{"formula": "TiN(111) covered by 2/3 ML O + 1/3 ML OH, both on the N sites that continue the bulk lattice", "case": "C atom (bonded to H and 2 C; one of 5 alike) of intact adsorbed benzaldehyde, coverage 1.08 per nm²", "xc": "r2SCAN ΔSCF on r2SCAN+rVV10 geometries", "remark": "its lab check passed, but had no case like this; an idealized termination; a bond of the surface opens", "C 1s BE (vs. EF, one-point calibration to experiment) [eV]": 284.44}
{"formula": "gas-phase dissociative ionization e⁻ + PdCp(allyl) → Pd(allyl) + Cp⁺ + 2 e⁻", "xc": "B2GP-PLYP-D3(BJ)//ωB97X-D3(BJ)", "remark": "not checked against measurements", "thermochemical reaction threshold ΔE(0 K) [eV]": 11.65}
{"formula": "gaseous tetrakis(ethylmethylamido)titanium (Ti(NEtMe)4)", "case": "C atom (bonded to 3 H and C; one of 4 alike), isolated molecule", "xc": "r2SCAN+rVV10", "d(C–H) [Å]": 1.09, "bond distance R(C–C) [Å]": 1.53}
{"formula": "a-Al2O3 with an OH site density of 7.2 sites/nm²", "case": "reaction AlMe3 → AlMe2* + Me* (AlMe3 = trimethylaluminium) at a full inhibitor layer of aniline (bound by aniline + OH* → C6H6N* + H2O; 4.5 per nm²), 1.11 nm² cell", "xc": "ωB97M-V//r2SCAN+rVV10", "remark": "not checked against measurements; in the adsorbed product the ligand only bridges to the surface; one patch of a glass that a learned potential made; the slab has a lower form", "ΔE, separated reactants → adsorbed products [eV]": 1.11}
{"formula": "2H-moly disulfide", "case": "complex of F at the S position and interstitial H (F_S–H_i), 2H polytype, at the measured lattice, charge 0, atom: F with 2 Mo at 2.16 Å and 2 S at 2.68 Å, part of the defect", "xc": "r²SCAN", "ground-state Bader charge of F [e]": -0.71}
{"formula": "a single Ru adatom on Cu(100) with Ni in a quarter of its top layer", "xc": "transition-state theory on r2SCAN+rVV10", "remark": "not checked against measurements; the added element's arrangement is assumed; the prefactor is assumed, and may be tenfold off", "exchange frequency per pathway with a surface atom at 25 °C [s⁻¹]": 0.011, "exchange frequency per pathway with a surface atom at 100 °C [s⁻¹]": 9.6, "exchange frequency per pathway with a surface atom at 250 °C [s⁻¹]": 21000, "exchange frequency per pathway with a surface atom at 400 °C [s⁻¹]": 1.5e+06}
{"formula": "N replacing O, plus added F, near the interface of an amorphous Al2O3 layer on amorphous InGaZnO4", "case": "6.5 Å into the amorphous InGaZnO4 from interface 1", "xc": "TASK", "remark": "one site in one model; a metastable level in HSE06; the glass itself may hold the carrier; includes a wider rearrangement of the stack; an unsure charge correction; its depth differs with its charge; the same calculation in HSE06 missed its lab check", "trap energy ET − EV for the +4/+3 transition, with respect to the a-InGaZnO4 valence band [eV]": 1.51}
{"formula": "amorphous In-Ga-Zn oxide (In:Ga:Zn = 1:3:2)", "case": "Zn atom (neighbours O at 2.02, 2.07, 2.12, 2.12 and 2.15 Å; nearest metal Zn at 3.02 Å; 4.41 Å from the defect) at interstitial H (charge 0; as H on metal; nearest metals Zn at 1.6 Å, Ga at 2.5 Å, Zn at 2.8 Å, Ga at 3.0 Å and In at 3.2 Å)", "xc": "LAK on r2SCAN geometries", "remark": "a learned potential made the glass; the structure isn't a minimum in HSE06; the isotropic part lacks core polarization; this form is never the stable one in HSE06", "a_iso(⁶⁷Zn) [MHz]": -5.3, "smallest-magnitude principal component of the zinc-67 hyperfine interaction [MHz]": -4.7, "intermediate-magnitude ⁶⁷Zn A-tensor principal component [MHz]": -5.2, "principal ⁶⁷Zn HFCC (largest in magnitude) [MHz]": -6.1}
{"formula": "In-Ga-O in the amorphous phase (In:Ga at. ratio 3:1)", "case": "O atom (of a hydroxyl; neighbours Ga at 1.91 Å (which has 5 O), Ga at 1.95 Å (5 O); H at 0.978 Å; 0.98 Å from the defect) at interstitial H (charge +1; as a hydroxyl; nearest metals Ga at 2.4 Å, In at 2.5 Å, Ga at 2.5 Å, In at 2.6 Å and In at 3.3 Å)", "xc": "r2SCAN with a full core hole", "remark": "such values missed their lab check; a learned potential made the glass", "O K-edge NEXAFS onset shift referenced to the same atom without the defect [eV]": 2.07, "defect-induced shift of the same atom's O K-edge absorption centroid [eV]": 1.12}
{"formula": "gaseous TaCl4(OSiMe3)⁺", "case": "doublet, in loosely held pieces, cation of: tetrachloro(trimethylsiloxo)tantalum", "xc": "ωB97X-D3(BJ)", "zero point energy (ZPE) [eV]": 3.208}
{"formula": "β-Si3N4", "sg": "P63/m", "case": "Mg on Si's site next to a vacancy of N, charge -2, spin 1/2, on the N site with 3 Si at a mean 1.73 Å, about Cs symmetry, nucleus: N with 2 Si at 1.66 Å and 1 Mg at 2.00 Å, 3.05 Å from the atom with the most spin", "xc": "HSE06", "remark": "the sign means little, as η is near 1", "CQ(¹⁴N) [MHz]": -1.56, "η": 0.97}
{"formula": "splitting of surface-bound MoOI into surface-bound MoO and one iodine adatom on the molybdenum/silicon-terminated (110) face of tetragonal MoSi2", "xc": "optB88-vdW//rev-vdW-DF2", "remark": "this method puts whole depositions too far uphill", "reaction energy at infinite separation of the adsorbed species [eV]": 1.14}
{"formula": "a-HfO2 with an OH site density of 6.7 sites/nm²", "case": "reaction O-H* + HfI4 → O-HfI3* + HI at a full inhibitor layer of butanethiol (bound by BuSH + OH* → C4H9S* + H2O; 3.3 per nm²), less one molecule per cell,, 1.19 nm² cell", "xc": "rev-vdW-DF2//r2SCAN+rVV10", "remark": "not checked against measurements; one patch of a glass that a learned potential made", "ΔE, separated reactants → adsorbed products [eV]": -0.81}
{"formula": "product-side complex on the gas-phase ligand-exchange pathway from WOF4 + SiH2Cl2 to WOClF3 + SiH2ClF", "case": "singlet", "xc": "ωB97X-D3(BJ)", "Si-F bond distance (bond that forms during the reaction) [Å]": 1.64, "Si-F MBO (bond formed on reaction)": 0.91}
{"formula": "vacancy-compensated Mg-doped HfO2 in the antipolar Pbca structure, 3.12% Mg on cation sites, 1.56% V_O on O sites", "case": "clamped to the polar phase's (111) plane at -3% biaxial strain, in its own lowest orientation, one quasi-random Hf31MgO63 cell", "xc": "r2SCAN+rVV10", "Bader charge of Mg (average) [e]": 1.76, "Bader charge of Hf (average) [e]": 2.72, "Bader charge of O (average) [e]": -1.37}
{"formula": "α-cristobalite SiO2(101) surface with 4.9 single silanol groups per nm²", "case": "Cl atom (in ClH2OSi; bonded to Si) of the adsorbed product of the step O-SiHCl2* + H2O → O-SiHCl(OH)* + HCl (earlier: SiHCl3 binds at O-H and loses Cl as HCl), coverage 0.61 per nm²", "xc": "r2SCAN ΔSCF on r2SCAN+rVV10 geometries", "remark": "not checked against measurements; the product may have lower forms", "ΔBE(Cl 2p3/2) vs. Cl bonded to Si in SiHCl3(g) [eV]": -0.83, "initial-state Cl 2p3/2 chemical shift referenced to Si-bonded Cl in the free SiHCl3 molecule [eV]": -0.30, "core-hole screening part of the Cl 2p3/2 CLS relative to Cl bonded to Si in an isolated SiHCl3 molecule [eV]": -0.53}